DFT results

Task: estimate the r2SCAN+rVV10 result for a loss peak (mostly the bend of OH bonded to Hf and Si) in the infrared difference spectrum (after less before, reacting groups only, field normal to the surface, 20 cm-1 line width) of the step O-HfCl3* + N2H4 → O-HfCl2(NHNH2)* + HCl (earlier: HfCl4 binds at O-H and loses Cl as HCl) on low-cristobalite SiO2(101) (single-silanol coverage: 4.9 nm⁻²) (1.6 nm² surface cell) (remark: such values missed their lab check in r2SCAN+rVV10; the product may have lower forms).
Answer: wave number (harmonic) 1136 cm-1

Task: estimate the rev-vdW-DF2 result for the band of the scissor of CH2 bonded to C and N (mixed with the antisymmetric deformation of CH3 bonded to C; antisymmetric deformation of CH3 bonded to N; 2 modes per cell) at the reacting site after the step O-H* + Hf(NEtMe)4 → O-Hf(NEtMe)3* + HNEtMe on Si(100)-2×1 saturated with one OH and one H per dimer (OH groups aligned on one side of the row) (1.2 nm² surface cell) (remark: the product may have lower forms).
Answer: intensity-weighted ⟨ν̃_harm⟩ 1448 cm-1